Crystal & Case & Method & Remark & ⁶⁷Zn quadrupolar coupling constant C_Q [MHz] \\
\hline
reduced-density amorphous InGaZnO$_4$ (ρ = 4.75 g cm⁻³) & Zn atom (bonded to 4 O and 1 H; to 4 O without the defect; 2.15 Å from the defect) at an O vacancy holding one H (charge -1; as H on metal; the missing O was bonded to 3 In; nearest metals In at 1.6 Å, In at 1.9 Å, In at 2.1 Å, Zn at 3.0 Å and Zn at 3.3 Å) & LAK on r2SCAN geometries & such values missed their lab check; a learned potential made the glass; it may ionize in a larger cell; metals trap two of the electrons, and in HSE06 such forms are almost never as stable as charge +1 & -18.1 \\